First-principles data

SnInZn (110) (F-43m), film thickness 9.3 Å by r2SCAN+rVV10 -> theoretical VBM–CBM gap 0.00 eV
Zn3NiY (010) (P21/m), film thickness 4.0 Å by hybrid DFT (HSE06) -> theoretical VBM–CBM gap 0.00 eV
FeCo5Ni12 (Cmmm) by hybrid DFT (HSE06) -> theoretical VBM–CBM gap 0.00 eV
RuN2 (Pnnm), (100) surface, 10.2 Å film by HSEsol+SOC -> theoretical VBM–CBM gap 0.00 eV
LuFrS2, (11-20)-oriented film, thickness: approx. 8 Å, indexing: ordered cell, substitution: Rb for outermost Fr by HISS -> theoretical VBM–CBM gap 3.59 eV
PbCa3H2 (Cmcm) by hybrid DFT (HSE06) -> theoretical VBM–CBM gap 0.52 eV
HfZrS2Se2 (P21/m), sheet, 2 layers by r2SCAN+D3(BJ)-ATM (remark: doubtful: the k-points may have missed a band edge, or a crossing of bands) -> theoretical VBM–CBM gap 1.06 eV
PdMnP (100) (P4/nmm), film thickness 5.4 Å by HSE12s -> theoretical VBM–CBM gap 0.00 eV